{"compound": "Li₂CuSn", "space_group": "#225", "system": "(221) slab", "method": "r2SCAN meta-GGA", "surface energy per unit area [J m⁻²]": 0.57}
{"compound": "Pb₂GeTeSe₂", "space_group": "#156", "system": "(112̄0) slab", "method": "r2SCAN+rVV10", "surface energy per unit area [J m⁻²]": 0.48}